We ran HSE06 on the P_Si–Hᵢ pair in β-Si₃N₄ (spin magnetic moments of 1 and 0 μB in charge states +1 and 0, respectively) (remark: it has rearranged away from the named sites; one charge is never the lowest (negative U); from an extrapolated curve; such barriers missed their lab check, and real ones can be far lower) and found that its ΔE_b for hole capture, q = 0 (classical, from potential energy curves along the configuration coordinate) is 0.01 eV.

We ran DD-r²SCAN on interstitial Mo in monoclinic HfO2 (P21/c) (net spin 2 μB at charge +2 and 1 μB at charge +1, in a metastable form at charge +1) (remark: such barriers missed their lab check, and real ones can be far lower) and found that its classical electron trapping barrier from configuration-coordinate potential energy curves, defect charge +2 before capture is 0.71 eV and its electron capture barrier from Marcus theory (initial charge state +2) is 0.63 eV.

We ran HISS on Wᵢ in diamond cubic Si (Fd3̄m) (spin magnetic moments of 1 and 0 μB in charge states +1 and 0, respectively) (remark: from an extrapolated curve; such barriers missed their lab check, and real ones can be far lower) and found that its ΔE_b for hole capture, q = 0 (classical, from potential energy curves along the configuration coordinate) is 0.73 eV.

When a vacancy of Si next to a vacancy of Si in 4H-SiC (P63mc) (on the hexagonal site of Si and the hexagonal site of Si, net spin 6 μB at charge -2 and 5 μB at charge -3, in a metastable form at charge -2) is calculated with DD-r²SCAN (remark: the same atoms are lower as another defect; the spin is unsure; the pair isn't bound at some charges; such barriers missed their lab check, and real ones can be far lower), the classical electron trapping barrier from configuration-coordinate potential energy curves, defect charge -2 before capture is 1.20 eV and the electron capture barrier from Marcus theory (initial charge state -2) is 0.88 eV.